First-principles data

Calculations on spinel CoRh$_{2}$O$_{4}$ with r2SCAN (remark: doubtful) yield a hole mass (harmonic mean over directions) of 1.636 m_e.
With PBEsol, we obtain for NaRb2SbCl6 [Fm-3m] a hole mass (harmonic mean over directions) of 2.066 m_e.